Calculated properties

According to RPBE, a cluster of 4 Re atoms on the bare ZrN(100) surface (lowest-lying isomer found, unreacted with the support) (remark: the same calculation in r2SCAN+rVV10 missed its lab check; the program warned about an electronic state) has an adatom detachment energy (one atom, final state an isolated adatom) of 2.67 eV.
At the DFT (PBEsol) level, a 6-atom Co cluster on β-Si3N4(10-10) with 4.5 NH2 and 4.5 NH per nm² (lowest form found, unreacted with the surface) (remark: the same calculation in r2SCAN+rVV10 missed its lab check; may include a change of the surface itself; an atom lies within the surface; rests on an intact structure that is metastable against reacting with the surface) shows an adatom detachment energy (one atom, final state an isolated adatom) of 3.30 eV.
At the DFT (PBEsol) level, Mo_3 cluster on the clean α-MoO$_{3}$(010) surface (lowest-lying isomer found, unreacted with the support) (remark: the same calculation in r2SCAN+rVV10 missed its lab check; an atom lies within the surface; includes a change of depth between the clusters) shows an adatom detachment energy (one atom, final state an isolated adatom) of 0.20 eV.